According to r²SCAN, H_i in a melt-quenched a-InGaZnO₄ model, dT/dt = -3 K/ps during the quench (-1 charge state, H–Ga and H–Zn bond lengths 1.58 and 2.04 Å, shortest H···O distance 2.35 Å) (remark: a learned potential made the glass; this method's wavenumbers just missed their lab check) has a highest harmonic wavenumber of H of 1760 cm-1 and a Bader charge of H of -0.42 e.